Computed values

LAK on r2SCAN geometries run on amorphous InGaZnO4, O atom (bonded to 3 In and 1 Zn; 3.21 Å from the defect) at an O vacancy (charge 0; the missing O was bonded to 2 In, 1 Ga and 1 Zn; nearest metals In at 2.0 Å, In at 2.1 Å, Ga at 2.4 Å, Zn at 2.4 Å and In at 3.2 Å) (remark: such values missed their lab check; a learned potential made the glass) finished: C_Q(¹⁷O) = 1.37 MHz